Simulation summary

Q: What does DFT (PBE) give for NbO2 [I41/amd] (+3% biaxial strain in the (001) plane)?
A: The average DOS within approximately ±0.2 eV of the Fermi level is 0.337 states/eV per atom, the strain energy is 40.10 meV atom⁻¹ and the average of the two in-plane principal stresses (tension taken as positive) is 16.12 GPa.

Task: estimate the DFT-LDA result for CdHgH2F2 [Cmmm].
Answer: average DOS within approximately ±0.2 eV of the Fermi level 0.156 states/eV per atom

Q: What does DFT (PBEsol) give for beta-tin germanium [I41/amd]?
A: The average DOS within approximately ±0.2 eV of the Fermi level is 0.410 states/eV per atom and the avg. Fermi velocity vF is 13.20 10⁵ m/s.

Task: estimate the DFT (PBEsol) result for BiAlO3 [R3m] (in the unit cell of BiScO3).
Answer: average nearest-neighbor distance 1.933 Å and mean Al-site bond distance (CN = 6) 2.123 Å